{"formula": "Ru(acac)2(CO)2 adsorbed on Ru(0001) precovered with 13.2 Al per nm²", "case": "1.59 nm² cell, acac: acetylacetonate", "xc": "RPBE//rev-vdW-DF2", "remark": "the same calculation in rev-vdW-DF2 missed its lab check on clean surfaces; the surface itself rearranges; the search may have missed a lower arrangement of the layer", "ΔE_ads (negative for stable adsorption) [eV]": -0.03}
{"formula": "Mo(PF3)6 adsorbed on Mo(110) with a precoverage of 8.0 CO nm⁻²", "case": "supercell area of 1.75 nm²", "xc": "optB88-vdW//rev-vdW-DF2", "remark": "the same calculation in rev-vdW-DF2 missed its lab check on clean surfaces", "ΔE_ads (negative for stable adsorption) [eV]": -0.86, "weakening of adsorption relative to the clean surface (positive if weaker) [eV]": -0.21}
{"formula": "Si2H6 adsorbed on bare GaN(10-10)", "case": "coverage 1.01 per nm², intact", "xc": "rev-vdW-DF2//r2SCAN+rVV10", "remark": "not checked against measurements; at best metastable, as a reacted form is lower in r2SCAN+rVV10", "binding energy to the surface (negative if bound) [eV]": -0.63}